First-principles data

(0001)-oriented quartz-type germanium oxide surface, 7.6 Å film by HSE06@PBE => ionization energy 9.61 eV
ordered Sr₀.₅Ca₀.₅H₂, slab cut parallel to the (010) plane, about 14 Å thick (on the ordered crystal's own axes) by LDA => ionization energy 4.06 eV
BiSbTe₃ (C2/m), nanosheet, 1 layer by r2SCAN+rVV10 => ionization energy 5.26 eV
alpha-mercury(II) iodide (P4₂/nmc), nanosheet, 2 layers by HSE06@PBE => ionization energy 6.60 eV
wurtzite BP (P63mc), (11-20) surface, 6.3 Å film by RPBE => ionization energy 5.65 eV
YBi₂SbS₆ (Cm), nanosheet, 1 layer by vdW-DF-cx (remark: doubtful) => ionization energy 6.07 eV
(010)-oriented InGa₂P₃ surface (Imm2), 5.9 Å film by PBEsol => ionization energy 5.35 eV
(112̄0)-oriented ordered AlP₀.₅As₀.₅ surface (R3m), 11.8 Å film by HSE06 => ionization energy 5.97 eV
ordered Hf₀.₆Zr₀.₄S₂ (C2/m), nanosheet, 2 layers by vdW-DF-C09 => ionization energy 6.29 eV
(110)-oriented ZrSSe surface (Imma), 10.7 Å film by PBE => ionization energy 5.80 eV
(101̄0)-oriented wurtzite gallium(III) nitride surface, 5.5 Å film by PBEsol => ionization energy 5.81 eV [measured: GaN (P63mc): ionisation energy 7.5 eV (p-type; sum of electron affinity and band gap)]
cubic diamond (carbon), (111) slab, 6.2 Å film, hydrogen-capped by RPBE+D3 => ionization energy 3.73 eV
(010)-oriented In₂GaSb₃ surface (Imm2), 13.5 Å film by LDA => ionization energy 4.63 eV
MoSeTe, nanosheet by PBE (remark: doubtful) => ionization energy 5.49 eV
TlGaTe2 (I4/mcm), (101) surface, 7.9 Å film by LAK => ionization energy 4.90 eV
GeSiO4 (C2221), (110) surface, 10.2 Å film by PBE => ionization energy 8.33 eV